First-principles data

We ran SevenNet-0 (machine-learned potential) on CuMg2GaS4 (I-42m) and found that its shear modulus (Hill average) is 24.46 GPa, its Young's modulus (Hill average) is 64.80 GPa, its elastic constant C11 is 81.52 GPa, its elastic constant C12 is 51.42 GPa, its elastic constant C13 is 51.39 GPa and its elastic constant C33 is 82.11 GPa.

We ran PET-OMAD-S (machine-learned potential) on HfNbAlC (P-3m1) and found that its shear modulus (Hill average) is 95.36 GPa, its Young's modulus (Hill average) is 233.9 GPa, its elastic constant C11 is 258.6 GPa, its elastic constant C12 is 75.65 GPa, its elastic constant C13 is 90.57 GPa and its elastic constant C33 is 251.8 GPa.

We ran SevenNet-0 (machine-learned potential) on Ba4HfZrSn2O12 (I4/mmm) and found that its shear modulus (Hill average) is 87.67 GPa, its Young's modulus (Hill average) is 219.3 GPa and its highest zone-centre vibration of the computed cell is 768.8 cm⁻¹.

When Ag2InGaTe4 (I-4) is calculated with DFT-r2SCAN, the shear modulus (Hill average) is 15.63 GPa, the Young's modulus (Hill average) is 41.87 GPa, the Poisson's ratio (Hill average) is 0.340, the longitudinal speed of sound in a polycrystal is 3.319 km/s, the transverse speed of sound in a polycrystal is 1.635 km/s and the elastic Debye temperature is 171.6 K.